* Br diffusing along the Σ11 (113)[11̄0] STGB of fcc Rh: r2SCAN meta-GGA (remark: this method missed its lab check) diffusion barrier of the Br_RhV_Rh pair along [11̄0] 1.82 eV, diffusion barrier of the Br_RhV_Rh pair along [332̄] 2.47 eV, energy barrier for Br interstitial or interstitialcy migration along [11̄0] 0.90 eV, energy barrier for Br interstitial or interstitialcy migration along [332̄] 1.37 eV